First-principles data

With PBEsol, we obtain for Ti2TaMn3Ge3 (space group Amm2) an energy of formation of -0.48 eV per atom.